- TiGe [Cmcm]: r2SCAN meta-GGA net magnetic moment μ 0.00 μB/atom